Calculated properties

trigonal Sb$_2$SrZn$_2$ in P$\bar{3}$m1, (01$\bar{1}$2) surface plane by r2SCAN+rVV10 -> surface energy per unit area 0.6 J/m^2
monoclinic O$_9$Ta$_2$Ti$_2$ in P2/m, (10$\bar{1}$) surface plane by r2SCAN meta-GGA -> surface energy per unit area 0.8 J/m^2
HgTaSe2 in P-6m2, (0001) surface by r2SCAN+rVV10 (remark: perhaps lowered by a distortion) -> surface energy per unit area 0.2 J/m^2
TiSnF6 in P1, (1-30) surface by r2SCAN meta-GGA -> surface energy per unit area 0.2 J/m^2
tetragonal C$_3$Nb$_2$Zr in P4/nmm, (001) surface plane by r2SCAN meta-GGA -> surface energy per unit area 1.6 J/m^2
CuAlSi2As4 in Pc, (011) surface by r2SCAN meta-GGA (remark: may be polar) -> surface energy per unit area 0.7 J/m^2
monoclinic Bi$_2$MnO$_6$Ti in P2$_1$, (001) surface plane by r2SCAN meta-GGA -> surface energy per unit area 0.7 J/m^2
orthorhombic diboron trioxide (B$_2$O$_3$) in Imm2, (100) surface plane by r2SCAN meta-GGA -> surface energy per unit area 0.5 J/m^2 [experimental value: B2O3 (phase not stated): mean surface energy = 0.096 J/m² (solid)]
stannite CuGaS$_4$Zn$_2$, (001) surface plane by r2SCAN meta-GGA -> surface energy per unit area 0.8 J/m^2
orthorhombic magnesium tin nitride (MgSnN$_2$) in Pna2$_1$, (001) surface plane by r2SCAN meta-GGA (remark: may be polar) -> surface energy per unit area 2.2 J/m^2
La2YMg2 in I4/mmm, (110) surface by r2SCAN meta-GGA -> surface energy per unit area 0.8 J/m^2
tetragonal CoNi$_8$ in I4/mmm, (301) surface plane by r2SCAN meta-GGA -> surface energy per unit area 2.2 J/m^2